Simulation summary

mTASK run on C10H10FeN4O10 [P-1] (remark: doubtful) finished: electron effective mass = 5.55 mₑ
HSE run on SrPbTeO6 [P312] finished: electron effective mass = 0.43 mₑ
HLE17 run on CdSiN2 [I-42d] finished: electron effective mass = 0.32 mₑ
r²SCAN run on ordered Sn0.5Ge0.5O2 [Cmmm] finished: electron effective mass = 0.22 mₑ